DFT results

According to HSE06, triclinic LaBaTlSi₃O₉ [P-1, no. 2] has a theoretical band gap of 5.40 eV.
At the HSE06 level, Na3La(BO3)2 [P21/c] shows a theoretical band gap of 5.44 eV.